Calculations on a vacuum-separated HfO2 (111) slab containing 2 cation planes and constructed from the non-centrosymmetric orthorhombic structure (space group Pca2_1) (polar axis c, with 4 H2O taken up on each face per 45 Å² cell) with r²SCAN+rVV10 (remark: not checked against measurements) yield a parent-crystal ΔE vs. bulk monoclinic (P21/c) of 44.8 meV per cation. Calculations on a t-Hf0.5Zr0.5O2 (112) slab in vacuum (P42/nmc, 8 cation layers) (indexed on a 3.6 × 3.6 × 5.2 Å cell, Hf and Zr in alternate planes, with 1 HF taken up on each face per 37 Å² cell) with PBEsol on r²SCAN+rVV10 geometries (remark: not checked against measurements) yield a parent-crystal ΔE vs. bulk monoclinic (P21/c) of 106.6 meV per cation. Calculations on a vacuum-separated ZrO2 (011) slab containing 5 cation planes and constructed from the non-centrosymmetric orthorhombic structure (space group Pca2_1) (polar axis c, bare) with LDA on r²SCAN+rVV10 geometries (remark: not checked against measurements) yield a parent-crystal ΔE vs. bulk monoclinic (P21/c) of 40.1 meV per cation.